First-principles data

We ran r2SCAN+rVV10 on the (0001) surface plane of C1 La2 [R-3m] and found that its surface energy γ is 0.6 J m⁻².